At the HSE06 level, a gallium dangling bond back-bonded to three nitrogen atoms near the interface of Si<sub>3</sub>N<sub>4</sub> on polar GaN faces (distance from interface 1 0.6 Å, within GaN, (0001) Ga-face in contact with Si<sub>3</sub>N<sub>4</sub>) (remark: one site in one model) shows a net spin magnetic moment in charge state +1 of 0.00 μ_B, a shortest interatomic distance from the Ga atom to a bonded neighbour, N, charge state +1 of 1.879 angstrom and an IAO partial charge on Ga (charge state +1) of 0.92 e. At the rev-vdW-DF2 on r2SCAN+rVV10 geometries level, one gallium atom on an unsupported, defect-free monolayer of 1T-HfS<sub>2</sub> (remark: the same calculation in r2SCAN+rVV10 missed its lab check) shows a −ΔE<sub>ads</sub> at the most stable site, relative to the free atom of 2.31 eV. According to r2SCAN+rVV10, a surface O atom (bonded to H and 3 Zn; level with the surface's top heavy atom; one of 6 alike) of (0001)-oriented wurtzite-phase ZnO, surface-hydroxylated to 5.6 bridging OH groups/nm² (remark: the slab has an unscreened polarization field) has an interatomic distance between bonded O and H atoms of 0.96 angstrom, a smallest bond length d(O–Zn) of 2.09 angstrom and a maximum O–Zn bond length of 2.21 angstrom. According to r2SCAN ΔSCF on r2SCAN+rVV10 geometries, a W atom (bonded to 6 F, and to Ni of the surface) of intact adsorbed WF6 on bare NiAl (110) substrate (surface coverage 1.08 nm⁻²) (remark: not checked against measurements; partly dissociated, with a bond stretched by over 18%; may be in another magnetic state; at best metastable, as a reacted form is lower; less sure for a transition metal in a compound) has a ΔE<sub>B</sub>(W 4f7/2) relative to W bound to 6 F in WF<sub>6</sub>(g), with the adsorbate-free work function φ added to the Fermi-referenced E<sub>B</sub> of -7.25 eV, an initial-state W 4f7/2 binding energy shift (vs. W bound to 6 F in gaseous WF<sub>6</sub>, work function of the adsorbate-free surface added) of -2.54 eV and a screening contribution to the W 4f7/2 binding energy shift with respect to W bound to 6 F in gaseous WF<sub>6</sub>, with the work function of the adsorbate-free surface added of -4.71 eV. At the B2GP-PLYP-D3(BJ)//ωB97X-D3(BJ) level, the gas-phase dissociative electron attachment e⁻ + GeMeF2 → GeMeF⁻ + F (remark: not checked against measurements) shows a minimum energy thermochemically required for the reaction at 0 K of 3.27 eV. At the optB88-vdW//rev-vdW-DF2 level, the reaction Mo(N(CH3)2)4(g) + 8 HCOOH(g) → Mo(s) + 16 CO(g) + 20 H2(g) + 2 N2(g) (remark: this method missed its lab check, putting depositions too far uphill) shows an E<sub>elec</sub>(products) − E<sub>elec</sub>(reactants) of 21.12 eV, a reaction free energy at 200 °C with each gas at 1 bar of -2.46 eV, a reaction free energy at 300 °C with each gas at 1 bar of -6.35 eV and a reaction free energy at 400 °C with each gas at 1 bar of -10.27 eV. According to PBE0-D3(BJ)/SMD//B3LYP-D4, the cleavage of the germanium–hydrogen bond by aqueous F⁻ in germanium modeled as a GeH(GeH<sub>3</sub>)(OH)–H cluster (3 additional explicit H₂O, etchant at 1 mol L⁻¹, alternative pathway (associative) rather than the lowest found) (remark: this method missed its lab check; ωB97M-V's barriers for Ge and SiGe are far above those from measured etch rates) has a Gibbs free energy barrier at 25 °C (largest rise from the reactants or any preceding minimum) of 145.5 kJ mol⁻¹. According to binary-encounter-Bethe (BEB) theory on Hartree-Fock orbitals with an ωB97M-V threshold, gaseous B(SH)2 (name: bis(sulfanyl)boron) (remark: not checked against measurements) has a total electron-impact ionization cross section at the peak of 9.80 Å² and a peak position of the electron-impact ionization cross section of 62 eV. According to ωB97M-V//ωB97X-D3(BJ), the reaction BiH<sub>3</sub>⁺(g, rearranged) → BiH<sub>2</sub>(g) + H⁺(g) (remark: not checked against measurements) has a dissociation energy at 0 K of 7.62 eV. According to r2SCAN+rVV10//rev-vdW-DF2, CH<sub>2</sub>NC on Co/Si-terminated CoSi(100) (remark: the same calculation in rev-vdW-DF2 missed its lab check; the slab's lower magnetic state isn't used) has an E<sub>form</sub> (ref. CH<sub>4</sub>(g), NH<sub>3</sub>(g), H<sub>2</sub>(g)) of 3.45 eV. At the HSE06 on r2SCAN geometries level, an In atom (bonded to 6 O at 2.07 to 2.47 Å) in amorphous In2O3 (defect-free, quenched sample 4) (remark: such values missed their lab check, which had only other elements; a learned potential made the glass) shows a C_Q(¹¹⁵In) of -311 MHz. According to r2SCAN+rVV10, the reaction Zr(NMe2)4 → Zr(NMe2)3* + NMe2* (Zr(NMe2)4 = tetrakis(dimethylamido)zirconium) on bare (111) face of copper (simulation cell cross-section 0.88 nm²) (remark: crowded by its periodic images) has a Zr–N separation at the saddle point for the bond that breaks of 3.08 angstrom and a lower bound on the magnitude of the imaginary vibrational frequency at the transition state of 156 cm^-1. According to RPBE-D3//r2SCAN+rVV10, SiH4 adsorbed on amorphous Si3N4 with 4.3 NH2 and 4.3 NH per nm² (coverage 0.86 per nm², intact) (remark: not checked against measurements; one small patch, and a learned potential made the glass; the surface is metastable, as it has a lower form) has an E<sub>ad</sub> (negative values indicate attraction to the surface) of -0.39 eV. According to LDA, the tetragonal (P42/nmc) phase of ZrO<sub>2</sub> doped with Lu on 6.25% of cation sites, with 1.56% of the O sites vacant for charge compensation (on a (001) polar-phase template at 0% epitaxial strain, in its own energetically favored orientation, one Zr<sub>30</sub>Lu<sub>2</sub>O<sub>63</sub> quasirandom configuration) (remark: the same calculation in r2SCAN+rVV10 missed its lab check) has an ε<sub>r</sub>^S (static, mean) of 40.7, a static relative permittivity perpendicular to the film plane, strain held fixed, 4-fold axis lying in the plane of 50.5, an ε<sub>min</sub>^S (static, smallest principal value) of 21.4, an intermediate principal value of the clamped static dielectric tensor of 47.3 and a greatest principal value of the static relative permittivity tensor at zero strain change of 53.5. At the HSE06 level, Heusler Pd<sub>2</sub>HfAl in #225 (remark: not checked against measurements; the lattice has imaginary phonons at 295 K in one or more functionals) shows a spin-summed Fermi surface area of 26.2 Å⁻², an average carrier speed at the Fermi level of 6.19 ×10⁵ m/s and a g(E<sub>F</sub>), electronic density of states per atom at the Fermi level of 0.457 states/(eV atom). At the B2GP-PLYP-D3(BJ)//ωB97X-D3(BJ) level, the reaction ZrCl<sub>4</sub>(C<sub>2</sub>H<sub>4</sub>)(g) + e⁻ → ZrCl<sub>3</sub>(C<sub>2</sub>H<sub>4</sub>)⁺(g) + Cl(g) + 2e⁻ (remark: not checked against measurements) shows a minimum energy thermochemically required for the reaction at 0 K of 11.19 eV. According to r²SCAN, V<sub>O</sub>–V<sub>Si</sub> in α-quartz SiO<sub>2</sub> in #154 (overall spin moment 0 μB when the defect charge is +2, 1 μB when it is +1, metastable arrangement when it is +2) (remark: a lower electronic state was found; it has rearranged away from the named sites; one charge is never the lowest (negative U); an unsure charge correction; one vibration describes it poorly; less sure for a partly filled level; one charge would lose its carrier to a band; such values missed their lab check) has a 1D effective phonon energy ħΩ, charge +2, +2/+1 CCD of 48 meV, a dimensionless Huang–Rhys coupling constant S for the defect relaxing in charge state +1 from its charge +2 geometry of 100 and a 1D effective phonon energy ħΩ, charge +1, +2/+1 CCD of 34 meV. At the RPBE//rev-vdW-DF2 level, cyclo[CCCH2CHCHCHCHCH] adsorbed on Al/Ir-terminated IrAl(110) (remark: the same calculation in rev-vdW-DF2 missed its lab check) shows a formation energy with CH<sub>4</sub>(g) and H<sub>2</sub>(g) as reference states of 10.91 eV. According to HISS, near-interface oxygen vacancy in a-HfO<sub>2</sub>/a-Al<sub>2</sub>O<sub>3</sub> (0.9 Å into the amorphous Al2O3 from interface 1, total charge +1, reaction: H in the O vacancy → the vacancy + H on a nearby anion) (remark: one path at one site in one model; the products have a lower arrangement; not checked against measurements) has an activation energy for the reverse reaction, E<sub>a</sub>,r of 0.21 eV and a ΔE<sub>rxn</sub> of 3.14 eV. According to PBE0-D3(BJ)//ωB97X-D3(BJ), the gas-phase silylation TiCl4 + Si2H6 → Ti(SiH3)Cl3 + SiH3Cl (remark: not checked against measurements) has a H(TS) − H(separated reactants) at 298 K on the singlet (S = 0) surface of 156.2 kJ mol⁻¹. At the r²SCAN level, the 12 non-hydroxyl O atoms (those within 4 Å of the defect) at interstitial H (charge +1; as a hydroxyl; nearest metals Ga at 2.4 Å, In at 2.6 Å, In at 2.6 Å, In at 2.9 Å and In at 3.2 Å) in a-In-Ga-O (cation ratio In:Ga = 1:1) (remark: not checked against measurements; a learned potential made the glass; without the cell's charged background, about 0.2 eV higher per unit of positive charge) shows an average initial-state O 1s core-level binding energy shift relative to the same atoms in the defect-free structure of 0.14 eV. At the r²SCAN level, Re<sub>3</sub>N in #187 (cell and coordinates from the r²SCAN meta-GGA) shows a resistivity–mean free path product for transport along a, constant-λ approximation of 10.4 ×10⁻¹⁶ Ω m², a resistivity–mean free path product for transport along c, constant-λ approximation of 6.22 ×10⁻¹⁶ Ω m² and a ρλ product (constant mean free path, from the direction-averaged conductivity) of 8.49 ×10⁻¹⁶ Ω m². According to transition-state theory on r2SCAN+rVV10 with PBEsol's prefactor, a lone Ru adatom at a step of Rh(100) whose edge runs along a close-packed row (remark: this method missed its lab check on barriers; the program warned about an electronic state; functionals disagree on its spin; the slab's magnetism may be an artefact) has a jump rate per path parallel to the step at its foot, 25 °C of 0.28 s⁻¹, a jump rate per path parallel to the step at its foot, 100 °C of 130 s⁻¹, a jump rate per path parallel to the step at its foot, 250 °C of 150000 s⁻¹ and a jump rate per path parallel to the step at its foot, 400 °C of 7.3e+06 s⁻¹. According to HSE06-D3(BJ) on r2SCAN+rVV10 geometries, one H2 molecule on free-standing monolayer h-BN with a divacancy (physically adsorbed) (remark: the molecule can also react with the sheet) has a theoretical E<sub>gap</sub>(Γ) for a sheet supercell of 70 atoms of 3.49 eV.